| Formula | Method | Remark | Result |
|---|---|---|---|
| gas-phase reaction [InH2Br]2 → 2 InH2Br | CCSD(T)//PBE0-D3(BJ) | not checked against measurements | reaction enthalpy for dissociation at 298 K 122.4 kJ/mol |
| gas-phase reaction [GaMe2(NH2)]2 → 2 GaMe2(NH2) | ωB97M-V//PBE0-D3(BJ) | not checked against measurements | reaction enthalpy for dissociation at 298 K 182.7 kJ/mol; ΔrG (298 K, 1 bar) 117 kJ/mol; ΔrG (500 K, 1 bar) 73 kJ/mol; ΔrG (700 K, 1 bar) 30 kJ/mol |
| gas-phase reaction Al2(N(CH3)2)6 → 2 Al(N(CH3)2)3 | r2SCAN-D4//PBE0-D3(BJ) | not checked against measurements | reaction enthalpy for dissociation at 298 K 194.8 kJ/mol |
| the gas-phase reaction [CaBr2]2 → 2 CaBr2 | r2SCAN-D4//PBE0-D3(BJ) | not checked against measurements | reaction enthalpy for dissociation at 298 K 207.6 kJ/mol |
| gas-phase reaction [Pb(OiPr)2]2 → 2 Pb(OiPr)2 | r2SCAN-D4//PBE0-D3(BJ) | not checked against measurements | reaction enthalpy for dissociation at 298 K 174.8 kJ/mol |
| the gas-phase reaction [In(OH)]2 → 2 In(OH) | PBE0-D3(BJ) | not checked against measurements | reaction enthalpy for dissociation at 298 K 147.5 kJ/mol; reaction entropy ΔSr (298 K, 1 bar) 163 J/(mol K) |
| gas-phase reaction W2Cl10 → 2 WCl5 | CCSD(T)//PBE0-D3(BJ) | not checked against measurements; spin-orbit coupling is treated only roughly; a ground state's spin is unsure | reaction enthalpy for dissociation at 298 K 77.1 kJ/mol |
| gas-phase reaction [Sn(OH)4]2 → 2 Sn(OH)4 | CCSD(T)//PBE0-D3(BJ) | not checked against measurements | reaction enthalpy for dissociation at 298 K 124.9 kJ/mol |